First-principles data

| compound | symmetry | theory | remark | ΔE_mix vs. P42/mnm TiO2 and P42/mnm SiO2 [meV/atom] |
|---|---|---|---|---|
| TiSiO4 (titanium orthosilicate) | I41md | rigid-ion Morse (force field) | doubtful: the cell and its end members may not have kept one structure | 55.86 |